Calculated properties

Compound & Case & Theory & Remark & Log10 of the net rate per site in s⁻¹, ignoring competing reactions (150 °C) & Log10 of the net rate per site in s⁻¹, ignoring competing reactions (250 °C) & Log10 of the net rate per site in s⁻¹, ignoring competing reactions (350 °C) & Log10 of the net rate per site in s⁻¹, ignoring competing reactions (450 °C) \\
\hline
a-HfO$_2$ slab with 6.7 surface OH per nm² & reaction O-H* + Ru(chd)(CO)3 → O-Ru(CO)3(chd·H)* (Ru(chd)(CO)3 = tricarbonyl(1,3-cyclohexadiene)ruthenium), 1.19 nm² cell, gas at 10 Pa & transition-state theory on optB88-vdW//r2SCAN+rVV10 & r2SCAN+rVV10 missed its lab check on sticking probabilities; a lower path may exist; includes a surface proton's move; one patch of a glass that a learned potential made; the product can fall back, so it assumes a further step that takes 1 s; with estimated vibrations & -20.0 & -18.9 & -18.2 & -17.6 \\